{"compound": "OII-HfO₂", "system": "+3% (001) biaxial strain, out-of-plane dimension fixed", "method": "GLLB-SC", "mean electron mass [electron masses]": 1.07}
{"compound": "orthorhombic Ga1 O6 Y3", "space_group": "Cmc2₁", "system": "-1% equibiaxial strain in (001)", "method": "DFT-PBEsol", "mean electron mass [electron masses]": 0.46}
{"compound": "monoclinic InTaO₄", "system": "+1% equibiaxial strain in (001)", "method": "DFT-PBEsol", "mean electron mass [electron masses]": 1.00}
{"compound": "monoclinic Br1 I2 Nb1 O1", "space_group": "C2/m", "system": "+1% (010) biaxial strain, out-of-plane dimension fixed", "method": "rev-vdW-DF2", "mean electron mass [electron masses]": 2.20}
{"compound": "trigonal Ba1 O8 S2 Sr1", "space_group": "P-3m1", "method": "hybrid DFT (HSE06)", "mean electron mass [electron masses]": 0.67}
{"compound": "trigonal Bi2 Se3", "space_group": "P31c", "system": "+2% (10-10) biaxial strain, out-of-plane dimension fixed", "method": "hybrid DFT (HSE06)", "mean electron mass [electron masses]": 0.27, "expt.": "unstrained Bi2 Se3 (trigonal, R-3m): electron mass = 0.15 m_e (density-of-states)"}
{"compound": "hexagonal F1 Ge1 O3 Pb1 Rb1", "space_group": "P-6m2", "method": "DFT-PBEsol", "remark": "doubtful", "mean electron mass [electron masses]": 0.86}
{"compound": "tetragonal Al2 Ca1 Te4", "space_group": "I422", "system": "+1% equibiaxial strain in (110)", "method": "hybrid DFT (HSE06)", "mean electron mass [electron masses]": 0.28}
{"compound": "tetragonal Cs2 F1 Ga1 H4", "space_group": "P4/mmm", "method": "r2SCAN+D3(BJ)", "mean electron mass [electron masses]": 0.48}
{"compound": "triclinic C₄H₄GaI₃N₂", "space_group": "P-1", "method": "HSE06+D3(BJ)", "remark": "doubtful", "mean electron mass [electron masses]": 5.05}
{"compound": "trigonal Li1 Na1 S2 Zn1", "space_group": "P3m1", "system": "+1.5% equibiaxial strain in (0001)", "method": "hybrid DFT (HSE06)", "mean electron mass [electron masses]": 0.23}
{"compound": "tetragonal C1 S2", "space_group": "P4₂/mnm", "method": "r2SCAN+rVV10", "remark": "doubtful", "mean electron mass [electron masses]": 1.14}
{"compound": "orthorhombic C1 Te2", "space_group": "Pbcn", "system": "+2.4% (001) biaxial strain, out-of-plane dimension fixed", "method": "r2SCAN+D3(BJ)", "remark": "doubtful", "mean electron mass [electron masses]": 0.84}
{"compound": "monoclinic Ag2 Ga1 Ge1 O6 Y1", "space_group": "C2", "system": "under 3 GPa pressure", "method": "DFT-PBEsol", "mean electron mass [electron masses]": 0.49}
{"compound": "zinc-blende CdS", "space_group": "F-43m", "method": "DFT-PBEsol", "mean electron mass [electron masses]": 0.11, "expt.": "CdS (P63mc): electron mass = 0.2 m_e (300 K)"}
{"compound": "rhombohedral Cs1 In1 S2", "space_group": "R-3m", "system": "fixed CsScS₂ cell", "method": "hybrid DFT (HSE06)", "remark": "doubtful", "mean electron mass [electron masses]": 0.37}
{"compound": "Ag3TlGa2Te6", "space_group": "I-4", "method": "HSEsol", "mean electron mass [electron masses]": 0.07}
{"compound": "C6H7N3O3", "space_group": "P21/c", "system": "+1.6% biaxial strain in the (001) plane", "method": "rVV10", "remark": "doubtful", "mean electron mass [electron masses]": 5.57}
{"compound": "CdI2-type HfSe₂", "method": "rev-vdW-DF2", "mean electron mass [electron masses]": 0.42}
{"compound": "PtN2", "space_group": "Pa-3", "system": "+0.5% uniaxial strain along [001]", "method": "DFT (r2SCAN)", "mean electron mass [electron masses]": 0.56}
{"compound": "rhombohedral Gd1 In1 S2", "space_group": "R-3m", "method": "DFT (r2SCAN)", "mean electron mass [electron masses]": 1.01}
{"compound": "tetragonal Ag2 Bi2 O4 Se2 Zr1", "space_group": "I4/mmm", "method": "DFT (r2SCAN)", "mean electron mass [electron masses]": 0.24}
{"compound": "monoclinic Cu6 O7 Si2", "space_group": "P2/c", "method": "DFT (r2SCAN)", "mean electron mass [electron masses]": 1.07}
{"compound": "hexagonal C2 Si1 Ti1", "space_group": "P6₃mc", "method": "mBJ", "mean electron mass [electron masses]": 0.85}
{"compound": "tetragonal Ba1 Li2 O4 Si1", "space_group": "I-42m", "system": "+2% (100) biaxial strain, out-of-plane dimension fixed", "method": "TASK", "mean electron mass [electron masses]": 0.69}
{"compound": "triclinic C₂H₇N₃O₂", "space_group": "P-1", "method": "HISS", "mean electron mass [electron masses]": 3.00}
{"compound": "orthorhombic Ta₃N₅", "method": "WC", "mean electron mass [electron masses]": 0.39}
{"compound": "orthorhombic O3 Sn1 Zr1", "space_group": "Amm2", "system": "-0.5% equibiaxial strain in (010)", "method": "DFT (r2SCAN)", "mean electron mass [electron masses]": 0.37}
{"compound": "monoclinic Ga2 Ge1 O7 Sn1", "space_group": "Cm", "method": "DFT-PBEsol", "mean electron mass [electron masses]": 0.24}
{"compound": "orthorhombic Cl1 Cs1 O2", "space_group": "Cmcm", "system": "+1.5% equibiaxial strain in (100)", "method": "GLLB-SC", "remark": "doubtful: the differences between the cells may be largely numerical noise or rounding", "mean electron mass [electron masses]": 1.15}
{"compound": "hexagonal Ca1 Cd1 H1 P1", "space_group": "P6₃mc", "system": "+2% equibiaxial strain in (0001)", "method": "DFT-PBEsol", "mean electron mass [electron masses]": 0.46}
{"compound": "tetragonal Be2 Hg2 Mg1 S5", "space_group": "I-4m2", "method": "DFT-PBEsol", "mean electron mass [electron masses]": 0.17}